1. ADP (H₆PNO₄) [I-42d], Ge-for-P substitution, 1 in 4: DFT-PBEsol (remark: doubtful: it relaxed to a cell whose proportions differ from the given one's by over 8%) total magnetic moment per cell 1 μ_B, maximum local spin moment 0.091 μ_B
2. CoTl₃Cl₅ [I4/mcm], neutral Cl vacancy (4-fold site), 36-atom cell: DFT (r2SCAN) total magnetic moment per cell 11 μ_B, maximum local spin moment 2.400 μ_B
3. SnGeS₂Se₂ [P2₁/m], In-for-Sn substitution, 1 in 4: r2SCAN+rVV10 (remark: doubtful: the moment doesn't fit the electron count, so bands are partly filled on this k-mesh) total magnetic moment per cell 0.778 μ_B, maximum local spin moment 0.196 μ_B
4. HHgOF [P212121], N substituting for O, 1 in 8: r2SCAN+D3(BJ) total magnetic moment per cell 1 μ_B, maximum local spin moment 0.208 μ_B
5. Ag₃LiCl₄ [I-42m], S-for-Cl substitution, 6.25% S: optB88-vdW (remark: doubtful) total magnetic moment per cell 0.332 μ_B, maximum local spin moment 0.115 μ_B
6. wolframite TaInO₄ [P2/c], Pt-for-Ta substitution, 1 in 4: DFT-PBEsol total magnetic moment per cell 1 μ_B, maximum local spin moment 0.306 μ_B
7. Al₂BaSe₂Te₂ [Cccm], P-for-Se substitution, 1 in 8: r2SCAN+D3(BJ) total magnetic moment per cell 1 μ_B, maximum local spin moment 0.315 μ_B
8. In4Ga3P2As5 [R3m], neutral P interstitial, 42-atom cell: r2SCAN+D4 total magnetic moment per cell 0.983 μ_B, maximum local spin moment 0.179 μ_B
9. ordered Cd₀.₅Zn₀.₅S [Pmm2], neutral Cd vacancy (site 2 of 2), 24-atom cell: DFT-PBEsol (remark: doubtful) total magnetic moment per cell 0.446 μ_B, maximum local spin moment 0.067 μ_B
10. M-type TaLuO₄ [C2/c], Pd-for-Lu substitution, 1 in 4: r2SCAN+D3(BJ)-ATM total magnetic moment per cell 1 μ_B, maximum local spin moment 0.616 μ_B
11. GdKTe₂ [R-3m], neutral Gd vacancy, 28-atom cell: hybrid DFT (HSE06) total magnetic moment per cell 39 μ_B, maximum local spin moment 6.895 μ_B
12. ordered In₀.₇₅Ga₀.₂₅Se [Cm], Ge-for-In substitution (site 3 of 3), 1 in 12: rVV10 (remark: doubtful: it relaxed to a cell whose proportions differ from the given one's by over 8%) total magnetic moment per cell 0.171 μ_B, maximum local spin moment 0.025 μ_B
13. SnGd₃O [C222], In-for-Sn substitution, 1 in 6: HISS total magnetic moment per cell 0.133 μ_B, maximum local spin moment 7.150 μ_B
14. Zn₅CdS₃Se₃ [R3], neutral Zn vacancy (site 2 of 3), 24-atom cell: DFT-PBEsol (remark: doubtful) total magnetic moment per cell 0.296 μ_B, maximum local spin moment 0.061 μ_B
15. Na2SO3 [P-3], F substituting for O, 1 in 18: DFT (LDA) total magnetic moment per cell 1 μ_B, maximum local spin moment 0.630 μ_B
16. Pb₃O₄ [Pbam], B-for-O substitution (4-fold site), 1 in 16: DFT-PBEsol (remark: doubtful: it relaxed to a cell whose proportions differ from the given one's by over 8%) total magnetic moment per cell 1 μ_B, maximum local spin moment 0.286 μ_B
17. Ni2P2O7 [C2/m], neutral O vacancy (site 1 of 3), 33-atom cell: DFT-PBEsol (remark: not the ground state) total magnetic moment per cell 12 μ_B, maximum local spin moment 1.629 μ_B
18. Y₃LaO₆ [R3], neutral Y vacancy (site 3 of 3), 70-atom cell: TASK total magnetic moment per cell 3.001 μ_B, maximum local spin moment 0.572 μ_B
19. NaGdSe2 [R-3m], S substituting for Se, 25% S: DFT-PBEsol total magnetic moment per cell 14 μ_B, maximum local spin moment 6.936 μ_B
20. Cr₃InMg₂S₈ [R-3m], Cl-for-S substitution (next to 3 Cr and 1 Mg), 1 in 16: TM (remark: not the ground state) total magnetic moment per cell 18.97 μ_B, maximum local spin moment 3.166 μ_B
21. ZrSrGe₂O₇ [C2], Cl-for-O substitution (site 3 of 4), 1 in 21: BLYP total magnetic moment per cell 1 μ_B, maximum local spin moment 0.268 μ_B
22. HfMnMgSe₄ [Imma], In-for-Mn substitution, 1 in 4: r2SCAN+rVV10 (remark: doubtful: the moment doesn't fit the electron count, so bands are partly filled on this k-mesh) total magnetic moment per cell 4.914 μ_B, maximum local spin moment 4.504 μ_B
23. ordered In₀.₄Al₀.₆P [Cm], neutral P vacancy (site 3 of 5), 30-atom cell: PBEsol+D3 (remark: doubtful) total magnetic moment per cell 0.216 μ_B, maximum local spin moment 0.043 μ_B
24. Ge₂N₂O [Cmc2₁], In-for-Ge substitution, 1 in 16: r2SCAN+D3(BJ) total magnetic moment per cell 1 μ_B, maximum local spin moment 0.239 μ_B
25. MnCaCs₂F₆ [Fm-3m], neutral Ca on the Cs site, 30-atom cell: DFT-PBEsol total magnetic moment per cell 14 μ_B, maximum local spin moment 4.356 μ_B
26. ordered Cd₀.₈Zn₀.₂Te [I-4m2], neutral Cd vacancy (site 2 of 2), 30-atom cell: SOGGA11 (remark: doubtful: the moment doesn't fit the electron count, so bands are partly filled on this k-mesh) total magnetic moment per cell 0.835 μ_B, maximum local spin moment 0.072 μ_B
27. RbBC₄N₄ [I4₁/a], neutral Rb vacancy, 40-atom cell: DFT-PBEsol total magnetic moment per cell 1 μ_B, maximum local spin moment 0.029 μ_B
28. 2H-AlCuO₂ [P6₃/mmc], Br-for-O substitution, 1 in 16: DFT (r2SCAN) total magnetic moment per cell 0.938 μ_B, maximum local spin moment 0.178 μ_B
29. InRuBa₂O₆ [Fm-3m], Sn-for-In substitution, 1 in 4: DFT (r2SCAN) (remark: not the ground state) total magnetic moment per cell 11.07 μ_B, maximum local spin moment 1.722 μ_B
30. AlGa₅As₄Sb₂ [Pmm2], neutral As vacancy (site 2 of 4), 24-atom cell: DFT (r2SCAN) (remark: doubtful) total magnetic moment per cell 0.333 μ_B, maximum local spin moment 0.042 μ_B
31. AlN [F-43m], Pd-for-Al substitution, 1 in 27: DFT (r2SCAN) total magnetic moment per cell 3 μ_B, maximum local spin moment 1.099 μ_B
32. GeBi₂Te₄ [R-3m], Mo-for-Bi substitution, 1 in 8: r2SCAN+rVV10 total magnetic moment per cell 3 μ_B, maximum local spin moment 2.438 μ_B